InGaZnO4 (amorphous, low density, 5.53 g/cm³), O atom (bonded to 1 In, 1 Ga and 1 Zn; 2.86 Å from the defect) at an O vacancy holding one H (charge -1; as H on metal; the missing O was bonded to 1 In and 2 Ga; nearest metals Ga at 1.6 Å, In at 2.1 Å, Ga at 2.5 Å, Zn at 3.4 Å and In at 3.5 Å) | LAK on r2SCAN geometries (remark: such values missed their lab check; a learned potential made the glass; metals trap two of the electrons, and in HSE06 such forms are almost never as stable as charge +1; includes a lasting rearrangement of the glass) | ¹⁷O quadrupolar coupling constant C_Q: 4.77 MHz